Simulation summary

A surface O atom (bonded to 2 Zr, and to Ta of the adsorbate; 0.1 Å above the adsorbate-free surface's top heavy atom) beside intact adsorbed Ta(NMe2)5 on pristine monoclinic ZrO$_2$($\bar{1}$11) (adsorbed at a surface density of 0.75 × 10¹⁴ per cm²) was studied in r2SCAN+rVV10 (remark: partly dissociated, with a bond stretched by over 18%), where its shortest bond length O-Zr equals 2.15 Å, its longest bond length O-Zr equals 2.22 Å and its bond length O-Ta (to the adsorbate) equals 1.98 Å.